Simulation summary

| Formula | Symmetry | System | Method | Remark | Result |
|---|---|---|---|---|---|
| Ge(001) 2×1 surface without co-adsorbates | - | reaction AsH* → As* + H* (decomposition of an adsorbed fragment; the group's H moves to a surface Ge atom that is three or more bonds from its site) bridging neighbouring atoms of two dimers in one row (Ge and Ge), 2.56 nm² slab cell | HSE06-D3(BJ)//r²SCAN+rVV10 | not checked against measurements; other bonds change too; the surface rearranged as it relaxed | reaction energy, E(products) − E(reactants) -0.30 eV |
| wurtzite GaN | P63mc | Be on Ga's site next to Ca on Ga's site, charge -1, spin 1/2, about C1 symmetry, nucleus: Ga with 4 N at 1.94 to 1.96 Å, 3.25 Å from the atom with the most spin | PBEsol on HSE06 geometries | - | ⁶⁹Ga quadrupole coupling constant -7.88 MHz; local spin population from Voronoi analysis -0.002 electrons |
| monoclinic hafnium oxide | - | Sc-for-Hf substitution paired with a Sc-for-Hf substitution, charge -1, spin 1/2, about C1 symmetry, nucleus: O with 2 Hf at 2.03 to 2.11 Å and 1 Sc at 2.06 Å, 2.81 Å from the atom with the most spin | PBEsol on HSE06 geometries | this charge is never the stable one | ¹⁷O A_iso -4.97 MHz; electron–nuclear dipolar coupling constant T for ¹⁷O (A∥ = A_iso + 2T) -11.7 MHz; ¹⁷O quadrupole coupling constant -1.26 MHz; local spin population from Voronoi analysis 0.076 electrons |
| Cl diffusion along the coincidence interface of Cu(111) with bcc Ta(110) | - | 14:10 lattice match, 10.2° rotation, strains of 3.1% and -2.7% in Ta | DFT-PBEsol | the same calculation in r2SCAN missed its lab check; an idealized interface | Em(Cl_Cu–V_Cu) along [-101] 2.18 eV; Em(Cl_Cu–V_Cu) along [1-21] 2.18 eV; Em of the Cl interstitial/interstitialcy along [-101] 1.76 eV; Em of the Cl interstitial/interstitialcy along [1-21] 1.76 eV |
| CH3CH2OH* decomposition to CH3CH2O* + H* over Mo(110) in the presence of coadsorbed ethylcyclopentadienyl (EtCp) at 2.3 nm⁻² | - | simulation cell of 1.75 nm² in the surface plane | r²SCAN+rVV10//rev-vdW-DF2 | the same calculation in rev-vdW-DF2 missed its lab check on clean surfaces' barriers | activation energy (Ea) relative to the adsorbed reactant state 0.17 eV; activation barrier for the back reaction starting from separately adsorbed products 2.11 eV |
| La-substituted polar orthorhombic ZrO2 with La on 6.25% of cation sites and 1.56% of the O sites vacant to compensate it | - | ε = 0% (biaxial), (001) film, Zr30La2O63 SQS supercell, uniform P reversal, oxygen moving across the cation planes via a Pbcm structure | DFT-r2SCAN | the same calculation in r2SCAN+rVV10 missed its lab check; real films switch at far lower fields | Ec,int from the path's maximum slope, forward direction 15.0 MV/cm; Ec,int from the path's maximum slope, backward direction 14.7 MV/cm |
| H-covered Ru(0001) (θ = 1 ML, fcc sites) | - | C atom (in C8H21HfO4; bonded to 3 H and C; C-C 1.52 Å; one of 3 alike) of reacted Hf(OEt)4 (turned into C8H21HfO4 (with H from the slab, on Ru)), coverage = 0.63/nm2 | r²SCAN ΔSCF on r²SCAN+rVV10 geometries | not checked against measurements; other products may be lower | core-level C 1s binding-energy shift (relative to C bonded to 3 H and C in gaseous Hf(OEt)4, after adding the adsorbate-free surface's work function) -0.83 eV; initial-state part of the C 1s shift (relative to C bonded to 3 H and C in gaseous Hf(OEt)4, after adding the adsorbate-free surface's work function) 0.60 eV; final-state (screening) part of the C 1s shift (relative to C bonded to 3 H and C in gaseous Hf(OEt)4, after adding the adsorbate-free surface's work function) -1.43 eV |
| fluorinated w-ZnO(10-10), 11.9 F nm⁻² | - | F atom (bonded to Mo, and to Zn of the surface; one of 2 alike) of intact adsorbed MoF6, coverage = 0.75/nm2 | PBEsol ΔSCF on r²SCAN+rVV10 geometries | its lab check passed, but had no case like this; the surface is metastable, as it has a lower form; partly dissociated, with a bond stretched by over 18%; at best metastable, as a reacted form is lower; a bond of the surface opens | binding energy Eb of the fluorine 1s level with respect to the vacuum level of the surface without adsorbates (calibrated to one measured line) 691.45 eV |
| gaseous CrO(OH)(OiPr) | - | name: hydroxo(isopropoxo)oxochromium | ωB97M-V//ωB97X-D3(BJ) | not checked against measurements | adiabatic EA 1.78 eV |
| bare (010)-oriented β-Ga2O3 surface | - | surface Ga atom (bonded to 3 O, and to N of the adsorbate; 0.2 Å below the adsorbate-free surface's top heavy atom; one of 3 alike) beside intact adsorbed Hf(NMe2)4, coverage = 0.73/nm2 | PBEsol ΔSCF on r²SCAN+rVV10 geometries | its lab check passed, but had no case like this; the surface is metastable, as it has a lower form; partly dissociated, with a bond stretched by over 18%; its calibration, in a metal, may not carry over; a bond of the surface opens | binding energy Eb of the gallium 2p3/2 level with respect to the vacuum level of the surface without adsorbates (calibrated to one measured line) 1122.75 eV |
| hexagonal GaN (P63mc) with Mn substituting for 2.78% of the Ga atoms (1.2×10²¹ cm⁻³) | - | neutral dopant in a 3m configuration, repeated periodically, cell clamped at the dopant-free r2SCAN lattice, SO coupling ignored | HSE06 on r²SCAN geometries | not checked against measurements | shift due to doping of the lowest-energy majority-spin level arising from the splitting of the valence band maximum (VBM) -0.111 eV; majority-spin VB edge spectral weight in the lowest split component 79 %; doping-induced shift of the second-lowest level of the split valence band edge (majority spin) 1.435 eV; spectral weight of the next-to-lowest majority-spin level formed by the splitting of the top of the valence band 17 % |
| α-alumina | - | Hf-for-Al substitution paired with a Mg-for-Al substitution, charge -1, spin 1/2, about C3 symmetry, nucleus: Al with 6 O at 1.85 to 1.98 Å, 5.07 Å from the atom with the most spin, mean of 3 alike | PBEsol on HSE06 geometries | - | ²⁷Al quadrupolar coupling constant 2.32 MHz; local spin population from Voronoi analysis 0.003 electrons |
| ordered In0.25Al0.75As | P-43m | Re-for-In substitution, alloy with an ordered atomic arrangement | DD-RSH-CAM | spin-orbit coupling matters here, and is left out; less sure for a partly filled d or f shell; a charge may not be stable | charge-state transition level (2+/+) referenced to the VBM 0.25 eV; charge-state transition level (2+/+) under the CBM 2.01 eV |
| wurtzite CdS (P63mc) with I on 6.25% of the S sites (1.2×10²¹ cm⁻³) | - | periodic array of neutral dopants, at the undoped r2SCAN+rVV10 lattice, no spin-orbit coupling | HSE06 on r²SCAN geometries | this method missed its lab check | Fermi level position above the VBM 3.453 eV; optical band gap widening 1.495 eV; optical effective mass of the conduction electrons 0.478 m_0; plasma energy Ep without background dielectric screening 1.90 eV |
| reaction Ni(dmap)2(g) + Al(CH3CH(CH2)CH3)3(g) → NiAl(s) + 2 CH3N(CH3)CH2C(CH3)O(g) + 3 CH3C(CH2)CH3(g) + 5/2 H2(g) | - | dmap: 1-dimethylamino-2-propoxide | rev-vdW-DF2 | this method missed its lab check, putting depositions too far uphill | reaction energy (electronic) 1.79 eV; reaction free energy at 200 °C with each gas at 1 bar -3.32 eV; reaction free energy at 300 °C with each gas at 1 bar -4.23 eV; reaction free energy at 400 °C with each gas at 1 bar -5.14 eV |
| intermediate minimum on the potential energy surface for the gas-phase ligand exchange ScBr3 + SiH2Cl2 → ScHBr2 + SiHBrCl2 | - | spin multiplicity 1, containing both the breaking and the forming bonds | ωB97X-D3(BJ) | - | entropy relative to the separated reactants at 298 K and 1 bar -164.5 J/(mol K); d(Sc–Si) of the additional bond between the reactants 2.83 Å; MBO of the extra Sc–Si bond between the two reactants 0.21; d(Sc–Cl) of the additional bond between the reactants 2.55 Å; MBO of the extra Sc–Cl bond between the two reactants 0.49; q_Hirshfeld (first reactant fragment) -0.02 e |